{"formula": "Li2CaGeO4", "sg": "I-42m", "case": "Li vacancy", "xc": "r2SCAN with HSE06 band edges", "remark": "further charges may be stable", "(-/0) CTL above the VBM [eV]": 1.52, "(-/0) CTL below the CBM [eV]": 4.66}
{"formula": "GeSi3O8", "sg": "P3221, No. 154", "case": "germanium–silicon anti-site defect pair, charge: 0", "xc": "r²SCAN", "defect formation energy E_form of a closely spaced antisite pair [eV]": 0.01}
{"formula": "V1.25Al0.75O3", "sg": "C2/c, No. 15", "case": "randomly substituted solid solution", "xc": "r2SCAN+U", "mixing enthalpy ΔH_mix [meV atom⁻¹]": 33.7, "alloy interaction parameter [eV per shared site]": 0.359, "D_calc [g/cm^3]": 4.59, "excess volume relative to Vegard's law [%]": 0.5}
{"formula": "NaHf2(AsO4)3", "sg": "R-3c", "case": "neutral As vacancy, As-rich", "xc": "r²SCAN", "unrelaxed formation energy E_f [eV]": 13.97, "change in total magnetization [μ_B]": 1}
{"formula": "monoclinic HfO2", "sg": "P21/c", "case": "In on Hf's site next to interstitial Cu", "xc": "r²SCAN", "metastable (-/0) CTL above the VBM [eV]": 4.38}
{"formula": "K2S2O8(010) surface", "sg": "P-1, No. 2", "case": "terminated by O over K, from the bulk band edges", "xc": "r²SCAN", "electron affinity (EA) [eV]": 2.74}
{"formula": "MgO", "sg": "Fm-3m, No. 225", "case": "(Ga_Mg + B_Mg) complex", "xc": "r²SCAN", "remark": "B_Mg–Ga_Mg(-2) has rearranged away from the named sites", "E_b for (B_Mg–Ga_Mg)′′ from B_Mg′ + Ga_Mg′ (positive if bound) [eV]": 1.47}
{"formula": "TaRu7(10-10) surface", "sg": "P-6m2, No. 187", "case": "terminated by 2 Ru over TaRu and, on the other side, terminated by 2 Ru over 2 Ru and TaRu", "xc": "r²SCAN", "avg. surface energy γ_s [J/m²]": 2.81, "mean tensile surface stress averaged over in-plane directions [N/m]": 3.4}